Computed values

Crystal, System, Functional, Remark, Mixing energy relative to isostructural WTe2 and NbTe2 sheets [meV per atom]
NbW3Te8, 2D sheet, PET-MAD-S 1.6 (machine-learned potential), doubtful: the cell and its end members may not have kept one structure, -17.43